Simulation summary

compound; space group; case; functional; remark; result
Ca2Pd3Al4Ge; P-4m2; Si substituting for Al (site 3 of 3), 5% Si; r2SCAN; -; density of states N(E) averaged over approximately EF ± 0.4 eV 0.432 states/eV per atom
HfSc₁₇Ge₆N₆; Amm2; -; r2SCAN; -; density of states N(E) averaged over approximately EF ± 0.4 eV 0.590 states/eV per atom
CoCu₂Al₃; P3m1; -; AM05; -; "density of states N(E) averaged over approximately EF ± 0.4 eV 0.503 states/eV per atom; spin polarisation in the vicinity of the Fermi level -15.14 %; largest local magnetic moment (spin contribution) 0.616 Bohr magnetons"
B1 cadmium(II) selenide; -; Ge at the Se position, sublattice concentration 1/16; PBEsol; doubtful: the average over energy may be far from the value at the Fermi level itself, and can even change the other way; density of states N(E) averaged over approximately EF ± 0.4 eV 0.299 states/eV per atom
Sr₂CaLaIr; P4/mmm; -; vdW-DF-C09; -; density of states N(E) averaged over approximately EF ± 0.4 eV 0.725 states/eV per atom
TiNi₂ZnAl₄; I4/mmm; Nb at the Ti position, sublattice concentration 1/4; HSE06; -; density of states N(E) averaged over approximately EF ± 0.4 eV 0.274 states/eV per atom
PtPd₉Bi₂; P4/mmm; Zn at the Pd position (site 2 of 4), sublattice concentration 1/18; BEEF-vdW; -; density of states N(E) averaged over approximately EF ± 0.4 eV 0.786 states/eV per atom
Cu8In6Sn6BiSb3; Pm; -; r2SCAN; -; "density of states N(E) averaged over approximately EF ± 0.4 eV 0.350 states/eV per atom; energy relative to the composition-weighted average of Cu₄In₃Sn₃Sb₂ and Cu₄In₃Sn₃Bi₂ in their R3m forms 1.556 meV atom⁻¹"
rock-salt LuSe; Fm-3m; -; SOGGA; -; density of states N(E) averaged over approximately EF ± 0.4 eV 0.420 states/eV per atom
Ag₃In₅Sn; Cm; neutral Ag antisite on the In site (site 3 of 5), simulation box of 27 atoms; SCAN+rVV10; -; density of states N(E) averaged over approximately EF ± 0.4 eV 0.376 states/eV per atom
Zr8Cu2FeNi; P422; -; LDA; -; "density of states N(E) averaged over approximately EF ± 0.4 eV 1.153 states/eV per atom; highest phonon frequency at q = 0 for the cell used in the calculation 235.0 1/cm; energy relative to the composition-weighted average of Zr₄CuNi and Zr₄CuFe in their I422 forms -0.489 meV atom⁻¹"
PdAgF4; P21/c; -; PBEsol; doubtful: a missing or small moment may come from starting with too little spin, or none; density of states N(E) averaged over approximately EF ± 0.4 eV 0.419 states/eV per atom